crystal & symmetry & system & theory & remark & work function [eV] \\
\hline
L12 AgPt$_3$(311) surface & - & thickness t = 5.9 Å & r²SCAN & - & 5.05 \\
CrV$_3$Se$_8$ & R$\bar{3}$m & freestanding sheet, 1-layer & SCAN+rVV10 & - & 5.56 \\
PdSrSb & - & (11$\bar{2}$0)-oriented film, thickness: approx. 9 Å, indexing: ordered cell, substitution: Bi for outermost Sb & PBEsol & - & 3.87 \\
Cu$_6$Sr$_2$As$_5$(101) surface & I4/mmm & thickness t = 8.2 Å & r2SCAN+rVV10+SOC & doubtful: the cells may differ in a second way, such as a distortion that only some of them made, so their differences needn't come from the stated change & 4.52 \\